## LaRuIn (space group P-62m), (10-10)-oriented surface, film 19.3 angstroms in thickness
hybrid DFT (HSE06) results
work function Φ: 2.57 eV

## ZrPtPdIn (space group F-43m), (110)-oriented surface, film 4.6 angstroms in thickness
hybrid DFT (HSE06) results
work function Φ: 4.05 eV

## Ti3Au5 (space group P4/mmm), (110)-oriented surface, film 9.6 angstroms in thickness
DFT (r2SCAN) results
remark: doubtful
work function Φ: 4.56 eV

## Y5Ir4Ni (space group P4/mmm), (110)-oriented surface, film 9.4 angstroms in thickness
DFT (PBEsol) results
work function Φ: 3.58 eV

## IrPt, (001)-oriented film, about 8 Å thick, with nickel in place of the outermost iridium
hybrid DFT (HSE06) results
work function Φ: 5.12 eV

## Rh4Pt5 (space group I4/mmm), (110) surface, 11.6 Å film
TASK results
work function Φ: 5.18 eV

## CaScSe2 (space group P4/nmm), (100)-oriented surface, film 7.9 angstroms in thickness
vdW-DF-cx results
work function Φ: 2.48 eV

## Pt8Ni (space group I4/mmm), (001)-oriented surface, film 5.8 angstroms in thickness
DFT (PBEsol) results
work function Φ: 5.71 eV